Calculated properties

[r2SCAN with half a core hole] amorphous Ga-Zn oxide (Ga:Zn = 1:5), O atom (neighbours Zn at 1.93 Å (which has 4 O), Zn at 1.97 Å (4 O), Zn at 1.99 Å (4 O), Zn at 2.02 Å (5 O)), defect-free, quenched sample 7, rearranged to a lower form, 1 eV broadening, energy scale calibrated to ZnO's measured peak (remark: not checked against measurements; a learned potential made the glass): peak cross-section of the O K-edge absorption (1st of 4 peaks) = 1.07 Mb, peak cross-section of the O K-edge absorption (2nd of 4 peaks) = 1.05 Mb, peak cross-section of the O K-edge absorption (3rd of 4 peaks) = 0.55 Mb, peak cross-section of the O K-edge absorption (4th of 4 peaks) = 0.49 Mb
[r2SCAN with half a core hole] amorphous oxide of In and Zn in the atomic ratio 5:1, O atom (neighbours In at 2.14 Å (which has 6 O), In at 2.21 Å (5 O), In at 2.27 Å (5 O), In at 2.36 Å (5 O); 1.92 Å from the defect) at an O vacancy (charge +2; the missing O was bonded to 2 In and 1 Zn; nearest metals In at 1.9 Å, Zn at 2.0 Å, In at 2.2 Å, In at 3.0 Å and In at 3.2 Å), convolved with a 1 eV broadening function, energies calibrated on the observed peak of ZnO (remark: not checked against measurements; a learned potential made the glass; the structure isn't a minimum in HSE06): peak cross-section of the O K-edge absorption (1st of 2 peaks) = 1.53 Mb, peak cross-section of the O K-edge absorption (2nd of 2 peaks) = 0.86 Mb